Computed values

[PBEsol] SiNbC2 (space group I41/amd): formation energy = 0.17 eV per atom
[PBEsol] Cs2RbTlCl4 (space group I4/mmm), +2% uniaxial strain along [001], other dimensions held: energy relative to the unstrained cell = 1.363 meV/atom, uniaxial stress, positive in tension = 0.638 GPa
[r²SCAN] ordered MoGe0.4Si0.6 (space group P4/mmm): density = 8.198 g/cm³, mean distance to the nearest neighbour = 2.635 Å, lattice constant a = 3.073 Å, lattice constant c = 15.21 Å, mean distance from the Mo site to its first shell of neighbours = 2.810 Å
[PBEsol] GaHg2CuTe3S (space group Cm), +3.6% biaxial strain in the (001) plane: energy relative to the unstrained cell = 11.00 meV/atom, mean in-plane stress, positive in tension = 1.684 GPa